DFT results

amorphous In-Ga-O with In:Ga = 1:5, O atom (bonded to 1 In and 2 Ga; 2.72 Å from the defect) at interstitial H (charge -1; as H on metal; nearest metals Ga at 1.7 Å, Ga at 1.8 Å, Ga at 2.3 Å, Ga at 2.8 Å and In at 3.3 Å); r²SCAN (remark: such values missed their lab check; a learned potential made the glass; usually not the lowest form at this charge); ¹⁷O quadrupolar coupling constant C_Q 6.42 MHz; asymmetry parameter η of the electric field gradient tensor 0.15
gas-phase reaction Hf(OEt)4 → Hf(OH)(OEt)3 + C2H4; PBE0-D3(BJ) (remark: not checked against measurements); reaction enthalpy at 298 K 74.5 kJ/mol; entropy change of the reaction at 298 K and 1 bar 150 J/(mol K)
isolated neutral Na–Sb atom pair, lowest electronic state found, classical scattering by the repulsive part of the potential, by centre-of-mass energy; scalar-relativistic PBE0 (remark: not checked against measurements); MTCS at 100 eV 3.63 Å²; MTCS at 300 eV 2.19 Å²; MTCS at 1000 eV 1.07 Å²; MTCS at 3000 eV 0.507 Å²
C₂H₅* + O* → C₂H₄* + OH* on Ru(101̄5); r²SCAN+rVV10//rev-vdW-DF2 (remark: the same calculation in rev-vdW-DF2 missed its lab check); activation energy relative to the separately adsorbed reactants 1.47 eV
adsorbed SiH₂Cl₂ on hydroxylated anatase-TiO₂(001), 4.7 terminal OH/nm², coverage 0.78 per nm², intact; r²SCAN+rVV10 (remark: partly dissociated, with a bond stretched by over 18%; the real surface's reconstruction is left out); adsorption-induced deformation energy of the surface 1.88 eV; adsorbate contribution to the deformation energy 2.69 eV; E_int between the deformed adsorbate and surface -5.39 eV; E_ads,nl (nonlocal dispersion part of the adsorption energy) -0.40 eV; ΔZPVE upon adsorption 0.05 eV; highest harmonic wavenumber of the adsorbate 2297 cm-1
gaseous BH(CO)⁺, doublet, cation of: carbonylhydridoboron; ωB97X-D3(BJ); Hirshfeld atomic charge of B 0.53 e; Hirshfeld atomic charge of H 0.08 e; sum of Hirshfeld atomic charges over the CO ligand 0.39 e; net Hirshfeld spin population at the B site 0.53; net Hirshfeld spin population at the H site 0.02; Hirshfeld spin population on the carbonyl ligand 0.45
amorphous In-Ga-Zn-O (In:Ga:Zn = 3:1:2), O atom (neighbours Ga at 1.85 Å (which has 3 O), Zn at 1.99 Å (4 O), In at 2.22 Å (6 O); 2.9 Å from the defect) at an O vacancy holding one H (charge 0; as H on metal; the missing O was bonded to 3 In and 1 Ga; nearest metals Zn at 1.7 Å, Ga at 1.8 Å, In at 2.5 Å, Zn at 2.9 Å and Zn at 3.5 Å); LAK on r²SCAN geometries (remark: not checked against measurements; a learned potential made the glass; this form is never the stable one in HSE06); isotropic component of the ¹⁷O hyperfine tensor -53.0 MHz; ¹⁷O hyperfine coupling A_xx (smallest-magnitude principal value) -42.6 MHz; intermediate-magnitude principal value of the ¹⁷O hyperfine tensor -43.0 MHz; principal ¹⁷O HFCC (largest in magnitude) -73.4 MHz
Mg/W co-substituted wurtzite AlN with cation-site fractions of 25% Mg and 8.33% W, stress-free, one quasi-random Al32Mg12W4N48 cell; LDA (remark: not checked against measurements); lattice parameter a 3.188 angstrom; unit-cell parameter c 4.999 angstrom